DFT results

Calculations on a tetragonal Ni4 P2 Ta1(001) slab (P4<sub>2</sub>/mnm) (3.5 Å film) with GAM yield a work function of 4.6 eV. Calculations on a monoclinic Rh1 Ru5(001) slab (C2/m) (8.5 Å film) with DFT (PBEsol) yield a work function of 5.2 eV. Calculations on a hexagonal Al2 Ir1(10-10) slab (P-62m) (12.3 Å film) with DFT (PBEsol) yield a work function of 4.7 eV. Calculations on the (110) surface of Ta5Fe (P4/mmm) (6.7 Å film) with vdW-DF-cx yield a work function of 4.3 eV.